First-principles data

Calculations on an atomically thin sheet of ZrTiSe4 (zirconium titanium selenide) with PBE yield a work function of 5.32 eV.
Calculations on a sheet of HfZrTa2Se8 with PBE yield a work function of 4.86 eV.
Calculations on a slab model of the (001) surface of Sc2InN3 (scandium indium nitride) (thickness ≈ 10 Å, indexed as {110} in the underlying cubic cell, Ga substituted for the outermost Sc) with PBEsol yield a work function of 5.12 eV.
Calculations on the (110) surface of MnFe (space group Pm-3m) (5.9 Å film) with rSCAN (remark: doubtful) yield a work function of 4.85 eV.
Calculations on the (010) face of orthorhombic Nb-W-Mo compound Nb2WMo (space group Cmmm, orthorhombic) (thickness t = 4.5 Å) with LDA yield a work function of 4.79 eV.
With PBE, we obtain for the (10-10) face of hexagonal TiPdGe (titanium palladium germanide) (space group P-62m, hexagonal) (thickness t = 15.1 Å) a work function of 4.24 eV.
Calculations on a slab model of the (111) surface of Cu (thickness of about 8 Å, with substitution of the outermost Cu by Co) with PBEsol yield a work function of 5.32 eV.
Calculations on an atomically thin sheet of orthorhombic WMoTe4 (tungsten molybdenum telluride) (space group Pmn21, orthorhombic) (1L) with PBE+D3(BJ) yield a work function of 4.42 eV.
With rSCAN, we obtain for the (001) face of B20 CoSi (thickness t = 11.1 Å) a work function of 4.61 eV. In experiments on CoSi (P213), the work function is 4.87 eV (polycrystal).
Calculations on the (001) face of tetragonal ScZr2C3 (scandium zirconium carbide) (space group I4/mmm, tetragonal) (thickness t = 13.8 Å) with PBE yield a work function of 4.49 eV.
Calculations on the (100) surface of TaRe (space group Cmmm) (9.4 Å film) with LDA yield a work function of 4.29 eV.
Calculations on the (001) face of cubic CdSe (cadmium selenide) (space group Fm-3m, cubic) (thickness t = 11.5 Å) with PBEsol+D3(BJ) yield a work function of 5.21 eV.
Calculations on the (110) face of monoclinic Sn4Ge3 (tin germanide) (space group C2/m, monoclinic) (thickness t = 8.0 Å) with SCAN yield a work function of 4.29 eV.
Calculations on the (101) face of tetragonal Ni2TlS2 (nickel thallium sulfide) (space group I4/mmm, tetragonal) (thickness t = 3.6 Å) with r2SCAN yield a work function of 4.65 eV.
Calculations on a slab model of the (0001) surface of WSi2 (tungsten silicide) (approximately 9 Å thick) with r2SCAN yield a work function of 4.22 eV.
Calculations on the (100) surface of Co2Cu (space group I4/mmm) (3.8 Å film) with PBE yield a work function of 4.26 eV.